First-principles data

Ga2GeTe [I-42d], +3% biaxial strain in the (001) plane by r2SCAN → cell volume per atom 27.4 Å3/atom